Compound  Space group  System  Functional  Remark  Electron affinity (EA) [eV]
Cd<sub>3</sub>STe<sub>2</sub>  P3m1  (11-20) face, 11.1-Å-thick slab  HISS  -  3.81
RaAs2O6  P-31m  (10-11) surface, 10.4 Å film  HSE06  -  2.87
K2MnHgCl6  P-1  (110) surface, 10.8 Å film  r2SCAN+rVV10  not the ground state  4.11
ordered GaTe<sub>0.25</sub>Se<sub>0.25</sub>S<sub>0.5</sub>  Pm  2D sheet, 2-layer slab  HSE06+D3  doubtful  3.49